{"compound": "MoCo3Al2 intermetallic", "space_group": "P4/mmm", "system": "(101) slab, 13.1 Å thick film", "method": "PET-OMat-S (machine-learned potential)", "specific surface energy [J/m^2]": 2.61}